DFT results

NiCoTi2Si2(010) (Pmc21, No. 26), thickness t = 20.7 Å
functional: HISS
remark: doubtful: it includes the strain energy of another functional's geometry
E_surf: 2.89 J/m2

Pd2P(311) (Fm-3m, No. 225), thickness t = 8.5 Å
functional: r2SCAN
E_surf: 1.18 J/m2

Zr2Ge(10-10) (P-62m, No. 189), thickness t = 6.4 Å
functional: LDA
remark: doubtful: it includes the strain energy of another functional's geometry
E_surf: 2.18 J/m2

SrBaPBr(11-20) (R3m, No. 160), thickness t = 6.8 Å
functional: HSE06
E_surf: 0.66 J/m2

Al2Pt3(0001) (P63/mmc, No. 194), thickness t = 13.0 Å
functional: MEAM (force field)
E_surf: 1.37 J/m2

IrRuLaP2(100) (P4/nmm, No. 129), thickness t = 8.4 Å
functional: r2SCAN+SOC
remark: doubtful: it includes the strain energy of another functional's geometry
E_surf: 1.48 J/m2

VHf2N3(10-10) (P-3m1, No. 164), thickness t = 8.1 Å
functional: HSE12+SOC
remark: doubtful: it includes the strain energy of another functional's geometry
E_surf: 2.31 J/m2

Al3Cu4(11-20) (R3m, No. 160), thickness t = 4.1 Å
functional: HSE06
remark: doubtful: it includes the strain energy of another functional's geometry
E_surf: 1.26 J/m2

AuLa2P2O(110) (C2/m, No. 12), thickness t = 11.9 Å
functional: PBEsol
E_surf: 1.17 J/m2

Ca4Ba3(001) (I4/mmm, No. 139), thickness t = 15.5 Å
functional: BEEF-vdW
remark: doubtful: it includes the strain energy of another functional's geometry
E_surf: 0.34 J/m2

Al2Pd8Hf(001) (Immm, No. 71), thickness t = 6.1 Å
functional: r2SCAN
E_surf: 1.62 J/m2

MgRuCoGe (F-43m), (110) surface, 18.8 Å film
functional: r2SCAN+rVV10
E_surf: 1.99 J/m2

Heusler GaNi2Zr(110) (Fm-3m, No. 225), thickness t = 6.4 Å
functional: r2SCAN+SOC
E_surf: 1.68 J/m2

Pt3BaAs(110) (Cmcm, No. 63), thickness t = 10.9 Å
functional: HSE06
remark: doubtful: it includes the strain energy of another functional's geometry
E_surf: 0.64 J/m2

Cu3Ag(11-20) (R-3m, No. 166), thickness t = 4.0 Å
functional: PBEsol
E_surf: 1.55 J/m2

CrP2(100) (C2/m, No. 12), thickness t = 14.1 Å
functional: PBEsol
E_surf: 1.72 J/m2

Ra2SrPtO6 (Fm-3m), (110) surface, 6.1 Å film
functional: HSE06
remark: doubtful: it includes the strain energy of another functional's geometry
E_surf: 0.69 J/m2

In2AuYb(001) (Cmcm, No. 63), thickness t = 3.8 Å
functional: r2SCAN
remark: doubtful: it includes the strain energy of another functional's geometry
E_surf: 1.01 J/m2

WPd4 (R-3m), (10-11) surface, 7.1 Å film
functional: HSE12s
remark: doubtful: it includes the strain energy of another functional's geometry
E_surf: 1.85 J/m2

K5H3F2(110) (C2/m, No. 12), thickness t = 14.6 Å
functional: vdW-DF2
remark: doubtful: it includes the strain energy of another functional's geometry
E_surf: 0.52 J/m2

SnLa2SrO6(001) (P21/c, No. 14), thickness t = 12.0 Å
functional: r2SCAN+D3(BJ)
E_surf: 1.02 J/m2

ULiN2(001) (I41/amd, No. 141), thickness t = 8.3 Å
functional: LDA
remark: doubtful: it includes the strain energy of another functional's geometry
E_surf: 1.10 J/m2

W2Ta(001) (C2/m, No. 12), thickness t = 18.2 Å
functional: PET-OMat-S (machine-learned potential)
E_surf: 3.30 J/m2

Al3Sc2La(110) (P4/mmm, No. 123), thickness t = 9.8 Å
functional: mBEEF
remark: doubtful: it includes the strain energy of another functional's geometry
E_surf: 1.01 J/m2